First-principles data

r²SCAN+rVV10 run on polar orthorhombic (Pca21) Hf0.5Zr0.5O2 with Eu on 12.5% of the cation sites and compensating vacancies on 3.12% of the O sites, stress-free, one quasi-random Hf14Zr14Eu4O62 cell finished: effective coordination of Eu atoms = 6.8, average bond length of Eu = 2.331 Å, effective coordination of Hf atoms = 6.5, average bond length of Hf = 2.123 Å, effective coordination of Zr atoms = 6.5, average bond length of Zr = 2.143 Å